Simulation summary

## clean AlN(10-10), Si atom (in C2H7Si; bonded to H and 2 C, and to N of the surface) of reacted SiHMe3 (split into C2H7Si (on Al and N) and CH3 (on Al)), surface coverage 1.08 nm⁻²
PBEsol ΔSCF on r2SCAN+rVV10 geometries results
remark: not checked against measurements; other products may be lower
core-level Si 2p3/2 binding-energy shift (relative to Si bonded to H and 3 C in gaseous SiHMe3): 0.09 eV

## gas-phase dissociative ionization e⁻ + EtCOMe → CH3CH2C(O)CH2 + H⁺ + 2 e⁻, parent molecule: 2-butanone
PBE0-D3(BJ)//ωB97X-D3(BJ) results
0 K thermochemical limit for the reaction: 17.57 eV

## dissociative electron attachment to gas-phase Si(O)HBr yielding SiHBr⁻ + O
B2GP-PLYP-D3(BJ)//ωB97X-D3(BJ) results
remark: not checked against measurements
0 K thermochemical limit for the reaction: 4.76 eV

## rock-salt AlN with 12.5% Ge substitution and 4.17% compensating cation vacancies (both per cation site), fully relaxed, single Al<sub>40</sub>Ge<sub>6</sub>N<sub>48</sub> SQS
r2SCAN+rVV10 results
remark: this method missed its lab check
total energy relative to the wurtzite structure: 335.9 meV per formula unit

## amorphous phase of In-Ga-Zn-O with 3:2:1 cation stoichiometry, O atom (bonded to 1 In and 2 Ga; 3.49 Å from the defect) at interstitial H (charge +1; as a hydroxyl; nearest metals Zn at 2.4 Å, Ga at 2.5 Å, In at 2.6 Å, In at 2.9 Å and Ga at 3.0 Å)
LAK on r2SCAN geometries results
remark: such values missed their lab check; a learned potential made the glass
¹⁷O quadrupole coupling constant (C_Q): 4.24 MHz

## wurtzite CdSe [P63mc], In on Cd's site, with the pure elements as reservoirs
HSE06 results
remark: not checked against measurements
defect formation energy at mid-gap: -0.27 eV
favored charge state for the Fermi level at the gap center: 1 e
energy of formation for net charge +1 with the electron chemical potential at the VBM: -1.06 eV

## C at the asymmetric 61.9° grain boundary (1 -5 5)/(-7 -1 1) (Σ17) in bcc Mo, lowest arrangement found, 5.64 solute atoms per nm²
PBEsol + Landauer transport results
remark: the same calculation in r2SCAN missed its lab check on pure metals' clean boundaries; a lower structure may exist
excess specific resistance relative to the clean boundary: 0.336 fΩ m²
resistance-area product: 1.24 fΩ m²
mean electron reflection probability for incidence from the (1 -5 5) grain: 59.6 %
mean electron reflection probability for incidence from the (-7 -1 1) grain: 61.6 %
area-normalized Landauer conductance: 0.4904 ×10¹⁵ S/m²

## gaseous Mo(CF3)F5⁺, doublet, rearranged, cation of: pentafluoro(trifluoromethyl)molybdenum
ωB97X-D3(BJ) results
zero-point energy E<sub>ZP</sub>: 0.749 eV

## ZrO<sub>2</sub>:Ti (6.25 cat%) in the monoclinic P21/c phase, epitaxial constraint: polar phase (111), biaxial strain -2%, orientation of lowest energy for this phase, 1 SQS, Zr<sub>30</sub>Ti<sub>2</sub>O<sub>64</sub>
r2SCAN+rVV10 results
remark: the monoclinic phase is strongly distorted
Born effective charge Z* of Ti (average): 5.30 e
Born effective charge Z* of Zr (average): 5.35 e
Born effective charge Z* of O (average): -2.67 e

## Ag_Ta in a-Ta<sub>36</sub>Si<sub>14</sub>N<sub>50</sub>, site average
PBEsol on r2SCAN geometries results
remark: not checked against measurements; a learned potential made the glass; only 1 site gave a value
E<sub>sub</sub> with μ_Ag and μ_Ta set to the bulk elements: 2.81 eV

## the reaction NiCp(NO)* → Ni(Cp)* + NO* on Ni/Si-terminated NiSi(111)
r2SCAN+rVV10//rev-vdW-DF2 results
remark: the same calculation in rev-vdW-DF2 missed its lab check
forward activation barrier from the adsorbed reactant: 0.36 eV
transition-state energy relative to the gas-phase reactant: -2.90 eV

## amorphous In-Zn oxide (In:Zn = 1:5), O atom (bonded to 1 In and 3 Zn at 1.94 to 2.14 Å), defect-free, quenched sample 2
r2SCAN results
remark: such values missed their lab check; a learned potential made the glass
¹⁷O quadrupole coupling constant (C_Q): 1.57 MHz
asymmetry parameter of the nuclear quadrupole interaction: 0.27

## amorphous gallium zinc oxide with an atomic Ga:Zn ratio of 5:1, Ga atom (bonded to 4 O; to 5 O without the defect; 2.37 Å from the defect) at an O vacancy (charge +2; the missing O was bonded to 4 Ga; nearest metals Ga at 1.9 Å, Ga at 2.1 Å, Ga at 2.2 Å, Ga at 2.4 Å and Ga at 3.6 Å)
r2SCAN results
remark: such values missed their lab check; a learned potential made the glass
quadrupole interaction constant C_Q of the ⁷¹Ga nucleus: 10.2 MHz
asymmetry parameter of the nuclear quadrupole interaction: 0.81

## α-quartz SiO<sub>2</sub>, F–vacancy complex (FO–VSi), charge +1, C1 symmetry, atom: the defect's F, with 1 Si as neighbours
r2SCAN results
remark: further local modes may be missing
largest principal self-force constant with all other atoms frozen: 37.4 eV/Å²
on-site IFC (intermediate axis, other atoms fixed): 4.13 eV/Å²
lowest eigenvalue of the single-atom Hessian (all other atoms frozen): 3.34 eV/Å²

## amorphous InGaZnO4 (cooled at 3 K/ps), O atom (neighbours Zn at 1.87 Å (which has 3 O), In at 2.15 Å (5 O), In at 2.16 Å (4 O), Zn at 2.40 Å (5 O); 3.57 Å from the defect) at an O vacancy (charge +1; the missing O was bonded to 1 In, 1 Ga and 1 Zn; nearest metals In at 2.0 Å, Zn at 2.0 Å, Ga at 2.6 Å, Ga at 3.2 Å and In at 3.8 Å)
LAK on r2SCAN geometries results
remark: a learned potential made the glass; it may ionize in a larger cell; this form is never the stable one in HSE06
s-channel spin population in the atom's projector augmented-wave sphere: 0.005 electrons
p spin population ρ<sub>p</sub> inside the atom's PAW sphere: 0.026 electrons

## gas-phase dissociation MoO2Cl(NEtMe) → MoO2Cl + NEtMe
PBE0-D3(BJ)//ωB97X-D3(BJ) results
remark: not checked against measurements
D_0: 3.60 eV

## amorphous phase of In-Ga-Zn-O with 3:1:1 cation stoichiometry, O atom (bonded to 2 In, 1 Ga and 1 Zn; 2.83 Å from the defect) at an O vacancy holding one H (charge +1; as H on metal; the missing O was bonded to 3 In; nearest metals In at 2.1 Å, In at 2.1 Å, In at 2.1 Å, Ga at 3.5 Å and In at 3.8 Å)
HSE06 on r2SCAN geometries results
remark: such values missed their lab check; a learned potential made the glass
¹⁷O quadrupole coupling constant (C_Q): 2.57 MHz

## sapphire (Al<sub>2</sub>O<sub>3</sub>), N–vacancy complex (NO–VAl), charge -3, spin 1/2, about C1 symmetry, nucleus: N with 3 Al at 1.82 to 1.89 Å, part of the defect and with the most spin
r2SCAN on HSE06 geometries results
¹⁴N quadrupole coupling constant e²qQ/h: 6.14 MHz
integrated spin magnetization in the atom's Voronoi volume: 0.865 electrons

## bare Ru(0001) slab, surface Ru atom (bonded to 9 Ru, and to 2 O of the adsorbate; 0.1 Å above the adsorbate-free surface's top heavy atom) beside the adsorbed product of the step RuO4 → RuO3* + O*, surface coverage 0.99 nm⁻²
r2SCAN ΔSCF on r2SCAN+rVV10 geometries results
remark: its lab check passed, but had no case like this; the product may have lower forms
Ru 3d5/2 core-level binding energy relative to E<sub>F</sub> (calibrated against one experimental peak): 280.00 eV
Ru 3d5/2 binding energy shift relative to the substrate peak: 0.01 eV
Ru 3d5/2 XPS shift due to initial-state effects, measured from the substrate's own peak: 0.12 eV
ΔBE_final(Ru 3d5/2) vs. substrate peak: -0.11 eV

## aqueous C4H6O4, singlet, protonated at carboxyl O ×2; ligand, in any protonation state: succinate
ωB97M-V/SMD//B3LYP-D4 with no outer waters results
HOMO energy: -10.773 eV
lowest unoccupied molecular orbital (LUMO) energy (state may be diffuse): 0.900 eV
ΔE<sub>solv</sub> (continuum model): -56.7 kJ/mol
dipole magnitude: 3.19 D

## the gas-phase dissociative electron attachment e⁻ + BMe2Br → BMe2 + Br⁻
CCSD(T)//ωB97X-D3(BJ) results
remark: not checked against measurements
0 K thermochemical limit for the reaction: 1.28 eV

## CH<sub>3</sub>C on Ni(111)
optB88-vdW//rev-vdW-DF2 results
remark: the same calculation in rev-vdW-DF2 missed its lab check
E<sub>form</sub> using CH<sub>4</sub> gas and H<sub>2</sub> gas as references: 1.27 eV

## gaseous TeH(OEt), name: ethoxohydridotellurium
binary-encounter-Bethe (BEB) theory on Hartree-Fock orbitals with an ωB97M-V threshold results
remark: not checked against measurements
ionization rate constant K<sub>iz</sub> for Maxwellian electrons at T<sub>e</sub> = 2 eV: 5.5e-16 m³/s
ionization rate constant K<sub>iz</sub> for Maxwellian electrons at T<sub>e</sub> = 3 eV: 3.5e-15 m³/s
ionization rate constant K<sub>iz</sub> for Maxwellian electrons at T<sub>e</sub> = 5 eV: 1.9e-14 m³/s
ionization rate constant K<sub>iz</sub> for Maxwellian electrons at T<sub>e</sub> = 10 eV: 9e-14 m³/s

## thermal ALD of WSi2 on Si-terminated tetragonal WSi2(112) from WO2Cl2, then SiH4, then H2, doses: 10 Pa for 2 s then 100 Pa for 10 s then 100 Pa for 10 s, with 5 s purges
a mean-field microkinetic model on r2SCAN+rVV10//rev-vdW-DF2 (worse than guessing on published processes) results
remark: this model missed its lab check; some by-products' volatility is assumed; saturation is unsure, as dense layers rebuild the surface; no growth of WSi2, with solid SiO2 favoured; that may be false, as this functional puts deposition too far uphill; not yet steady
net Si deposition per ALD cycle at 200 °C: 0.024 atoms/nm²
net W deposition per ALD cycle at 200 °C: 0.00 atoms/nm²